Simulation summary

α-cristobalite SiO$_{2}$(101) with a single-silanol density of 4.9 nm⁻², band of the torsion of OH bonded to Si (mixed with the antisymmetric Ru-C stretch of C bonded to O and Ru; one mode per cell) at the reacting site after the step Ru(chd)(CO)3 → Ru(chd)(CO)2* + CO (chd = 1,3-cyclohexadiene), A$_{cell}$ = 1.6 nm²
functional: DFT (PBEsol)
remark: such values missed their lab check in r2SCAN+rVV10; the product may have lower forms
harmonic normal-mode frequency: 545 cm⁻¹